DFT results

Task: estimate the DFT-r2SCAN result for LiMgPdSn-type CoFeMnSi.
Answer: shear modulus 131 GPa and tensile modulus 333 GPa